amorphous oxide of In and Zn in the atomic ratio 1:3, O atom (bonded to 1 In and 3 Zn; 3.64 Å from the defect) at interstitial H (charge +1; as a hydroxyl; nearest metals Zn at 2.4 Å, Zn at 2.4 Å, Zn at 2.5 Å, Zn at 2.5 Å and In at 3.0 Å)
functional: LAK on r2SCAN geometries
remark: such values missed their lab check; a learned potential made the glass; includes a lasting rearrangement of the glass; the sign means little, as η is near 1
¹⁷O NMR quadrupolar coupling parameter C_Q: 1.60 MHz

amorphous multicomponent oxide with In, Ga and Zn cations in a mole ratio of 2:3:1, O atom (bonded to 1 In and 2 Ga; 2.57 Å from the defect) at interstitial H (charge -1; as H on metal; nearest metals In at 1.9 Å, In at 2.0 Å, Ga at 2.7 Å, In at 3.1 Å and Zn at 3.2 Å)
functional: LAK on r2SCAN geometries
remark: such values missed their lab check; a learned potential made the glass; usually not the lowest form at this charge; includes a lasting rearrangement of the glass
¹⁷O NMR quadrupolar coupling parameter C_Q: 4.86 MHz

amorphous multicomponent oxide with In, Ga and Zn cations in a mole ratio of 1:1:4, O atom (bonded to 4 Zn; 3.91 Å from the defect) at interstitial H (charge -1; as a hydroxyl; nearest metals Ga at 2.5 Å, Zn at 2.6 Å, Zn at 2.6 Å, Zn at 2.9 Å and Ga at 2.9 Å)
functional: r²SCAN
remark: such values missed their lab check; a learned potential made the glass; it may ionize in a larger cell; metals trap two of the electrons, and in HSE06 such forms are almost never as stable as charge +1
¹⁷O NMR quadrupolar coupling parameter C_Q: -2.61 MHz
quadrupolar asymmetry: 0.43

amorphous multicomponent oxide with In, Ga and Zn cations in a mole ratio of 3:1:1, O atom (bonded to 1 In and 2 Ga; 3.98 Å from the defect) at interstitial H (charge -1; as H on metal; nearest metals In at 1.7 Å, Ga at 2.4 Å, Ga at 2.9 Å, In at 2.9 Å and In at 3.2 Å)
functional: r²SCAN
remark: such values missed their lab check; a learned potential made the glass; usually not the lowest form at this charge
¹⁷O NMR quadrupolar coupling parameter C_Q: 5.22 MHz
quadrupolar asymmetry: 0.75